Compound & Space group & Case & Method & Remark & Result \\
\hline
tetragonal LiCoAs & P4/nmm & (100) slab, 9.4-Å-thick slab & WC & - & DOS within ~0.2 eV of E$_{F}$ 0.647 states/eV per atom \\
LaMn2Si2 & I4/mmm & (101) surface, 11.1 Å film & PBE & - & DOS within ~0.2 eV of E$_{F}$ 0.751 states/eV per atom; spin polarization around the Fermi energy -10.78 %; largest on-site spin moment 2.850 Bohr magnetons \\
monoclinic HfTiSi$_{2}$ & P2$_{1}$/m & - & PBE & - & DOS within ~0.2 eV of E$_{F}$ 0.281 states/eV per atom \\
orthorhombic CoNi$_{2}$Si$_{6}$ & Immm & (001) slab, 22.6-Å-thick slab & RPBE & - & DOS within ~0.2 eV of E$_{F}$ 0.165 states/eV per atom \\
Ta3WMo2 & Amm2 & (010) surface, 4.8 Å film & r2SCAN & - & DOS within ~0.2 eV of E$_{F}$ 0.990 states/eV per atom \\
Ni2GeSi & Pmm2 & (110) surface, 6.8 Å film & PBEsol & - & DOS within ~0.2 eV of E$_{F}$ 0.378 states/eV per atom \\
IrSi$_{2}$ & - & (111)-oriented film, with a thickness of about 10 Å & PBEsol & - & DOS within ~0.2 eV of E$_{F}$ 0.598 states/eV per atom \\
tetragonal TaSiAs & P4/nmm & (100) slab, 8.7-Å-thick slab & r2SCAN & - & DOS within ~0.2 eV of E$_{F}$ 0.438 states/eV per atom \\
θ-TaN & P-6m2 & - & LDA & - & DOS within ~0.2 eV of E$_{F}$ 0.037 states/eV per atom \\
TiNbRu2 & P4/mmm & (110) surface, 4.3 Å film & r2SCAN & doubtful & DOS within ~0.2 eV of E$_{F}$ 0.750 states/eV per atom \\
L11 PtCu & R-3m & (10-10) surface, 6.3 Å film & WC & - & DOS within ~0.2 eV of E$_{F}$ 0.847 states/eV per atom \\
orthorhombic CoNiB & Ima2 & - & PBEsol & - & DOS within ~0.2 eV of E$_{F}$ 1.001 states/eV per atom; largest on-site spin moment 0.274 Bohr magnetons \\
trigonal CoAgCu$_{2}$Al$_{6}$ & P3m1 & - & PBEsol & - & DOS within ~0.2 eV of E$_{F}$ 0.204 states/eV per atom \\
AgCuIn$_{4}$ & - & (100)-oriented film, ≈10 Å thick, In → Sn substitution at the outermost In sites & WC & - & DOS within ~0.2 eV of E$_{F}$ 0.483 states/eV per atom \\
face-centered cubic Al & - & - & PBEsol & - & DOS within ~0.2 eV of E$_{F}$ 0.395 states/eV per atom; Fermi velocity averaged over the Fermi surface 14.29 10⁵ m/s \\
SrAg2Si2 & I4/mmm & (100) surface, 6.6 Å film & PBE & doubtful & DOS within ~0.2 eV of E$_{F}$ 0.373 states/eV per atom \\